gaseous GaMe2(acac) (name: (acetylacetonato)dimethylgallium) was studied in G0W0@ωB97X-D3(BJ)//ωB97X-D3(BJ) (remark: not checked against measurements), where its binding energy of the occupied level numbered 2 from the HOMO, degenerate sets counted once equals 9.8 eV, its binding energy of the occupied level numbered 3 from the HOMO, degenerate sets counted once equals 10.3 eV, its binding energy of the occupied level numbered 4 from the HOMO, degenerate sets counted once equals 10.8 eV, its binding energy of the occupied level numbered 5 from the HOMO, degenerate sets counted once equals 12.4 eV, its binding energy of the occupied level numbered 6 from the HOMO, degenerate sets counted once equals 12.7 eV and its binding energy of the occupied level numbered 7 from the HOMO, degenerate sets counted once equals 13.3 eV.
Within G0W0@ωB97X-D3(BJ)//ωB97X-D3(BJ), gaseous GaCl2I (name: dichloroiodogallium) (remark: not checked against measurements) is found to have a binding energy of the occupied level numbered 2 from the HOMO, degenerate sets counted once of 11.7 eV, a binding energy of the occupied level numbered 3 from the HOMO, degenerate sets counted once of 12.1 eV, a binding energy of the occupied level numbered 4 from the HOMO, degenerate sets counted once of 12.8 eV, a binding energy of the occupied level numbered 5 from the HOMO, degenerate sets counted once of 13.1 eV, a binding energy of the occupied level numbered 6 from the HOMO, degenerate sets counted once of 13.6 eV and a binding energy of the occupied level numbered 7 from the HOMO, degenerate sets counted once of 15.9 eV.
gaseous SnMe3(OPh) (name: trimethyl(phenoxo)tin) was studied in G0W0@ωB97X-D3(BJ)//ωB97X-D3(BJ) (remark: not checked against measurements), where its binding energy of the occupied level numbered 2 from the HOMO, degenerate sets counted once equals 8.9 eV, its binding energy of the occupied level numbered 3 from the HOMO, degenerate sets counted once equals 10.3 eV, its binding energy of the occupied level numbered 4 from the HOMO, degenerate sets counted once equals 10.5 eV, its binding energy of the occupied level numbered 5 from the HOMO, degenerate sets counted once equals 10.8 eV, its binding energy of the occupied level numbered 6 from the HOMO, degenerate sets counted once equals 11.4 eV and its binding energy of the occupied level numbered 7 from the HOMO, degenerate sets counted once equals 12.3 eV.
gaseous LiBr (name: lithium bromide) was studied in G0W0@ωB97X-D3(BJ)//ωB97X-D3(BJ) (remark: not checked against measurements), where its binding energy of the occupied level numbered 2 from the HOMO, degenerate sets counted once equals 10.0 eV and its binding energy of the occupied level numbered 3 from the HOMO, degenerate sets counted once equals 22.0 eV.
gaseous In(O)Me (name: methyloxoindium) was studied in G0W0@ωB97X-D3(BJ)//ωB97X-D3(BJ) (remark: not checked against measurements), where its binding energy of the occupied level numbered 2 from the HOMO, degenerate sets counted once equals 10.1 eV, its binding energy of the occupied level numbered 3 from the HOMO, degenerate sets counted once equals 13.1 eV, its binding energy of the occupied level numbered 4 from the HOMO, degenerate sets counted once equals 15.2 eV, its binding energy of the occupied level numbered 5 from the HOMO, degenerate sets counted once equals 22.5 eV, its binding energy of the occupied level numbered 6 from the HOMO, degenerate sets counted once equals 23.7 eV and its binding energy of the occupied level numbered 7 from the HOMO, degenerate sets counted once equals 25.1 eV.
Within G0W0@ωB97X-D3(BJ)//ωB97X-D3(BJ), gaseous SnMe3(vinyl) (name: trimethyl(vinyl)tin) (remark: not checked against measurements) is found to have a binding energy of the occupied level numbered 2 from the HOMO, degenerate sets counted once of 10.1 eV, a binding energy of the occupied level numbered 3 from the HOMO, degenerate sets counted once of 10.6 eV, a binding energy of the occupied level numbered 4 from the HOMO, degenerate sets counted once of 13.6 eV, a binding energy of the occupied level numbered 5 from the HOMO, degenerate sets counted once of 14.0 eV, a binding energy of the occupied level numbered 6 from the HOMO, degenerate sets counted once of 14.3 eV and a binding energy of the occupied level numbered 7 from the HOMO, degenerate sets counted once of 14.8 eV.
Within G0W0@ωB97X-D3(BJ)//ωB97X-D3(BJ), gaseous GaMe3(AsH3) (name: (arsine)trimethylgallium) (remark: not checked against measurements) is found to have a binding energy of the occupied level numbered 2 from the HOMO, degenerate sets counted once of 10.4 eV, a binding energy of the occupied level numbered 3 from the HOMO, degenerate sets counted once of 13.2 eV, a binding energy of the occupied level numbered 4 from the HOMO, degenerate sets counted once of 13.5 eV, a binding energy of the occupied level numbered 5 from the HOMO, degenerate sets counted once of 13.8 eV, a binding energy of the occupied level numbered 6 from the HOMO, degenerate sets counted once of 14.0 eV and a binding energy of the occupied level numbered 7 from the HOMO, degenerate sets counted once of 21.2 eV.
gaseous Al(EtCp)Me2 (name: (ethylcyclopentadienyl)dimethylaluminium) was studied in G0W0@ωB97X-D3(BJ)//ωB97X-D3(BJ) (remark: not checked against measurements), where its binding energy of the occupied level numbered 2 from the HOMO, degenerate sets counted once equals 9.2 eV, its binding energy of the occupied level numbered 3 from the HOMO, degenerate sets counted once equals 10.0 eV, its binding energy of the occupied level numbered 4 from the HOMO, degenerate sets counted once equals 11.0 eV, its binding energy of the occupied level numbered 5 from the HOMO, degenerate sets counted once equals 12.4 eV, its binding energy of the occupied level numbered 6 from the HOMO, degenerate sets counted once equals 12.9 eV and its binding energy of the occupied level numbered 7 from the HOMO, degenerate sets counted once equals 13.2 eV.
gaseous SnH3(NMe2) (name: (dimethylamido)trihydridotin) was studied in G0W0@ωB97X-D3(BJ)//ωB97X-D3(BJ) (remark: not checked against measurements), where its binding energy of the occupied level numbered 2 from the HOMO, degenerate sets counted once equals 11.4 eV, its binding energy of the occupied level numbered 3 from the HOMO, degenerate sets counted once equals 11.9 eV, its binding energy of the occupied level numbered 4 from the HOMO, degenerate sets counted once equals 11.9 eV, its binding energy of the occupied level numbered 5 from the HOMO, degenerate sets counted once equals 13.0 eV, its binding energy of the occupied level numbered 6 from the HOMO, degenerate sets counted once equals 13.8 eV and its binding energy of the occupied level numbered 7 from the HOMO, degenerate sets counted once equals 15.1 eV.
gaseous AlMe2(OPh) (name: dimethyl(phenoxo)aluminium) was studied in G0W0@ωB97X-D3(BJ)//ωB97X-D3(BJ) (remark: not checked against measurements), where its binding energy of the occupied level numbered 2 from the HOMO, degenerate sets counted once equals 9.1 eV, its binding energy of the occupied level numbered 3 from the HOMO, degenerate sets counted once equals 10.3 eV, its binding energy of the occupied level numbered 4 from the HOMO, degenerate sets counted once equals 11.1 eV, its binding energy of the occupied level numbered 5 from the HOMO, degenerate sets counted once equals 11.9 eV, its binding energy of the occupied level numbered 6 from the HOMO, degenerate sets counted once equals 12.2 eV and its binding energy of the occupied level numbered 7 from the HOMO, degenerate sets counted once equals 12.6 eV.
gaseous InHI2 (name: hydridodiiodoindium) was studied in G0W0@ωB97X-D3(BJ)//ωB97X-D3(BJ) (remark: not checked against measurements), where its binding energy of the occupied level numbered 2 from the HOMO, degenerate sets counted once equals 9.9 eV, its binding energy of the occupied level numbered 3 from the HOMO, degenerate sets counted once equals 10.3 eV, its binding energy of the occupied level numbered 4 from the HOMO, degenerate sets counted once equals 11.0 eV, its binding energy of the occupied level numbered 5 from the HOMO, degenerate sets counted once equals 11.6 eV, its binding energy of the occupied level numbered 6 from the HOMO, degenerate sets counted once equals 14.5 eV and its binding energy of the occupied level numbered 7 from the HOMO, degenerate sets counted once equals 20.7 eV.
gaseous [ZnBr2]2 (name: zinc dibromide dimer) was studied in G0W0@ωB97X-D3(BJ)//ωB97X-D3(BJ) (remark: not checked against measurements), where its binding energy of the occupied level numbered 2 from the HOMO, degenerate sets counted once equals 10.7 eV, its binding energy of the occupied level numbered 3 from the HOMO, degenerate sets counted once equals 11.4 eV, its binding energy of the occupied level numbered 4 from the HOMO, degenerate sets counted once equals 11.8 eV, its binding energy of the occupied level numbered 5 from the HOMO, degenerate sets counted once equals 11.8 eV, its binding energy of the occupied level numbered 6 from the HOMO, degenerate sets counted once equals 12.1 eV and its binding energy of the occupied level numbered 7 from the HOMO, degenerate sets counted once equals 12.3 eV.
Within G0W0@ωB97X-D3(BJ)//ωB97X-D3(BJ), gaseous MgCp(SiH3) (name: (cyclopentadienyl)(silyl)magnesium) (remark: not checked against measurements) is found to have a binding energy of the occupied level numbered 2 from the HOMO, degenerate sets counted once of 9.1 eV, a binding energy of the occupied level numbered 3 from the HOMO, degenerate sets counted once of 11.8 eV, a binding energy of the occupied level numbered 4 from the HOMO, degenerate sets counted once of 13.3 eV, a binding energy of the occupied level numbered 5 from the HOMO, degenerate sets counted once of 13.8 eV, a binding energy of the occupied level numbered 6 from the HOMO, degenerate sets counted once of 14.0 eV and a binding energy of the occupied level numbered 7 from the HOMO, degenerate sets counted once of 16.9 eV.
Within G0W0@ωB97X-D3(BJ)//ωB97X-D3(BJ), gaseous GaMe2(StBu) (name: (tert-butanethiolato)dimethylgallium) (remark: not checked against measurements) is found to have a binding energy of the occupied level numbered 2 from the HOMO, degenerate sets counted once of 9.5 eV, a binding energy of the occupied level numbered 3 from the HOMO, degenerate sets counted once of 10.0 eV, a binding energy of the occupied level numbered 4 from the HOMO, degenerate sets counted once of 11.1 eV, a binding energy of the occupied level numbered 5 from the HOMO, degenerate sets counted once of 12.1 eV, a binding energy of the occupied level numbered 6 from the HOMO, degenerate sets counted once of 13.2 eV and a binding energy of the occupied level numbered 7 from the HOMO, degenerate sets counted once of 13.5 eV.
Within G0W0@ωB97X-D3(BJ)//ωB97X-D3(BJ), gaseous ZnF(NH2) (name: amidofluorozinc) (remark: not checked against measurements) is found to have a binding energy of the occupied level numbered 2 from the HOMO, degenerate sets counted once of 13.4 eV, a binding energy of the occupied level numbered 3 from the HOMO, degenerate sets counted once of 13.6 eV, a binding energy of the occupied level numbered 4 from the HOMO, degenerate sets counted once of 14.1 eV, a binding energy of the occupied level numbered 5 from the HOMO, degenerate sets counted once of 16.2 eV, a binding energy of the occupied level numbered 6 from the HOMO, degenerate sets counted once of 18.2 eV and a binding energy of the occupied level numbered 7 from the HOMO, degenerate sets counted once of 18.3 eV.
gaseous SnHBr3 (name: tribromohydridotin) was studied in G0W0@ωB97X-D3(BJ)//ωB97X-D3(BJ) (remark: not checked against measurements), where its binding energy of the occupied level numbered 2 from the HOMO, degenerate sets counted once equals 11.2 eV, its binding energy of the occupied level numbered 3 from the HOMO, degenerate sets counted once equals 11.5 eV, its binding energy of the occupied level numbered 4 from the HOMO, degenerate sets counted once equals 13.0 eV, its binding energy of the occupied level numbered 5 from the HOMO, degenerate sets counted once equals 13.4 eV, its binding energy of the occupied level numbered 6 from the HOMO, degenerate sets counted once equals 17.3 eV and its binding energy of the occupied level numbered 7 from the HOMO, degenerate sets counted once equals 24.3 eV.